First-principles data

Mg3InN3(10-11) surface [No. 160]
functional: r²SCAN
specific surface energy: 1.29 J/m²